{"formula": "Pd4Cu3Ga", "sg": "Cmmm", "case": "Cmmm order with 42% unlike pairs", "xc": "rMS-RPBEl", "calculated bandgap [eV]": 0.00}
{"formula": "Ni₂Mo₂Si₃Ge", "sg": "P4mm", "xc": "PET-OMat-S (machine-learned potential)", "V/N [Å³ per atom]": 13.2}
{"formula": "HfZrNi₄Si₄ (hafnium zirconium nickel silicide)", "sg": "Cmmm", "xc": "DFT-PBEsol", "near-Fermi-level density of states (DOS, window half-width ≈ 0.2 eV) [states/eV per atom]": 0.588}
{"formula": "Mg₄Ag₂Au₄InGa", "sg": "P2/m", "xc": "DFT-HSE06", "near-Fermi-level density of states (DOS, window half-width ≈ 0.4 eV) [states/eV per atom]": 0.216}
{"formula": "carbon disulphide (CS₂)", "sg": "P4₂/mnm", "case": "at 2 gigapascals", "xc": "r²SCAN+D3(BJ)", "V/N [Å³ per atom]": 22.2}
{"formula": "Ir-In-Sn compound Ir₄In₃Sn₃", "sg": "P2/m", "xc": "DFT-r2SCAN", "average distance from the Sn site to its first coordination shell [Å]": 2.940}
{"formula": "C₆H₈Cl₂N₂Pt", "sg": "P2/c", "xc": "LAK", "remark": "doubtful", "hole effective mass (harmonic mean over directions) [m_0]": 0.721}
{"formula": "Fe-Ir compound Fe₃Ir", "sg": "P4/mmm", "case": "biaxially strained by +2.4% in the (001) plane", "xc": "TM", "net magnetic moment μ [Bohr magnetons per atom]": 2.25}